Calculations on TiFe2Al in P4/mmm with PBEsol yield a volume of 11.9 Å³ per atom.
Calculations on La4Au3Ga in Pmm2 with mBEEF yield a density of states within about 0.4 eV of the Fermi level of 0.861 states/eV per atom.
With PET-OMat-S (machine-learned potential), we obtain for BaSrNi2Zn2Si2Ge2 in P2 (2/2 superlattice) an energy of formation of -0.37 eV per atom.
Calculations on Al2SSe2 in I4_1md with HSE06 yield a volume of 27.4 Å³ per atom.
Calculations on Ti2ZnN in P63/mmc with LDA yield a density of states within about 0.4 eV of the Fermi level of 0.562 states/eV per atom.
Calculations on Ta3Nb3GaPt in R3 (1/1 superlattice) with r2SCAN yield a volume of 17.3 Å³ per atom.
With HSE06, we obtain for SnPbMg2Se2Te2 in P3m1 (1/1 superlattice) a hole mass (harmonic mean over directions) of 0.504 m_e.
With EAM (force field), we obtain for Ta2CoAgCu4 in P2_1/m (2/2 superlattice) a volume of 13.7 Å³ per atom.